Computed values

amorphous multicomponent oxide with In, Ga and Zn cations in a mole ratio of 2:2:1, O atom (bonded to 1 In and 2 Zn; 2.79 Å from the defect) at interstitial H (charge -1; as H on metal; nearest metals In at 1.9 Å, In at 2.0 Å, Zn at 2.5 Å, Ga at 2.7 Å and Zn at 3.1 Å) | HSE06 on r2SCAN geometries (remark: such values missed their lab check; a learned potential made the glass; usually not the lowest form at this charge; includes a lasting rearrangement of the glass) | ¹⁷O C_Q 5.58 MHz
amorphous InGaZnO4 (cooled at 270 K/ps), O atom (bonded to 2 In and 1 Ga; 2.60 Å from the defect) at interstitial H (charge +1; as a hydroxyl; nearest metals Ga at 2.5 Å, In at 2.7 Å, Zn at 3.0 Å, In at 3.2 Å and Ga at 3.6 Å) | DFT (r2SCAN) (remark: such values missed their lab check; a learned potential made the glass) | ¹⁷O C_Q 5.21 MHz | electric-field-gradient (EFG) asymmetry η 0.41
amorphous In-Ga-Zn oxide (In:Ga:Zn = 5:1:3), O atom (bonded to 2 In and 1 Zn; 3.49 Å from the defect) at an O vacancy holding two H (charge +2; as one H on metal and a hydroxyl; the missing O was bonded to 3 In and 1 Ga; nearest metals Ga at 1.8 Å, In at 2.3 Å, In at 2.3 Å, In at 2.3 Å and In at 3.5 Å) | DFT (r2SCAN) (remark: such values missed their lab check; a learned potential made the glass) | ¹⁷O C_Q 2.32 MHz | electric-field-gradient (EFG) asymmetry η 0.81
amorphous multicomponent oxide with In, Ga and Zn cations in a mole ratio of 2:1:1, O atom (bonded to 2 In and 1 Ga; 2.94 Å from the defect) at interstitial H (charge -1; as a hydroxyl; nearest metals Ga at 2.4 Å, In at 2.5 Å, In at 2.6 Å, Zn at 2.7 Å and In at 3.0 Å) | LAK on r2SCAN geometries (remark: such values missed their lab check; a learned potential made the glass; it may ionize in a larger cell; metals trap two of the electrons, and in HSE06 such forms are almost never as stable as charge +1) | ¹⁷O C_Q 4.38 MHz
amorphous multicomponent oxide with In, Ga and Zn cations in a mole ratio of 1:3:2, O atom (bonded to 2 Ga and 1 Zn; 3.09 Å from the defect) at an O vacancy (charge 0; the missing O was bonded to 3 Ga; nearest metals Ga at 1.4 Å, Ga at 1.6 Å, Ga at 3.3 Å, Zn at 3.3 Å and Zn at 3.3 Å) | HSE06 on r2SCAN geometries (remark: such values missed their lab check; a learned potential made the glass) | ¹⁷O C_Q 4.67 MHz
amorphous multicomponent oxide with In, Ga and Zn cations in a mole ratio of 4:1:1, O atom (bonded to 2 In and 1 Zn; 2.89 Å from the defect) at an O vacancy (charge +2; the missing O was bonded to 3 In and 1 Zn; nearest metals In at 2.4 Å, In at 2.4 Å, In at 2.5 Å, Zn at 2.5 Å and Zn at 3.2 Å) | LAK on r2SCAN geometries (remark: such values missed their lab check; a learned potential made the glass) | ¹⁷O C_Q 5.32 MHz
non-crystalline In-Ga oxide of metal composition In:Ga = 1:1, O atom (bonded to 1 In and 2 Ga; 1.90 Å from the defect) at an O vacancy holding two H (charge +2; as one H on metal and a hydroxyl; the missing O was bonded to 2 In and 1 Ga; nearest metals Ga at 1.9 Å, In at 2.3 Å, In at 2.3 Å, Ga at 3.6 Å and In at 3.7 Å) | DFT (r2SCAN) (remark: such values missed their lab check; a learned potential made the glass) | ¹⁷O C_Q 4.79 MHz | electric-field-gradient (EFG) asymmetry η 0.35
amorphous In-Ga oxide (In:Ga = 3:1), O atom (bonded to 4 In at 2.07 to 2.43 Å), defect-free, quenched sample 3 | LAK on r2SCAN geometries (remark: such values missed their lab check; a learned potential made the glass) | ¹⁷O C_Q -2.24 MHz
amorphous multicomponent oxide with In, Ga and Zn cations in a mole ratio of 3:2:1, O atom (bonded to 3 In at 2.00 to 2.16 Å) (the higher in coupling of 2 such), defect-free, quenched sample 1 | LAK on r2SCAN geometries (remark: such values missed their lab check; a learned potential made the glass) | ¹⁷O C_Q 4.85 MHz
amorphous multicomponent oxide with In, Ga and Zn cations in a mole ratio of 3:1:2, O atom (bonded to 2 In, 1 Ga and 1 Zn; 2.93 Å from the defect) at an O vacancy holding one H (charge +1; as H on metal; the missing O was bonded to 3 In; nearest metals In at 2.1 Å, In at 2.2 Å, In at 2.6 Å, Zn at 3.3 Å and Zn at 3.5 Å) | HSE06 on r2SCAN geometries (remark: such values missed their lab check; a learned potential made the glass) | ¹⁷O C_Q -2.05 MHz
amorphous In-Zn oxide (In:Zn = 2:1), O atom (bonded to 3 In at 2.01 to 2.14 Å), defect-free, quenched sample 2 | LAK on r2SCAN geometries (remark: such values missed their lab check; a learned potential made the glass) | ¹⁷O C_Q 4.83 MHz
non-crystalline In-Zn oxide of metal composition In:Zn = 1:3, O atom (bonded to 1 In and 3 Zn; 3.07 Å from the defect) at interstitial H (charge -1; as H on metal; nearest metals Zn at 1.6 Å, Zn at 1.8 Å, Zn at 1.8 Å, Zn at 2.5 Å and Zn at 3.3 Å) | DFT (r2SCAN) (remark: such values missed their lab check; a learned potential made the glass; usually not the lowest form at this charge) | ¹⁷O C_Q 2.59 MHz | electric-field-gradient (EFG) asymmetry η 0.28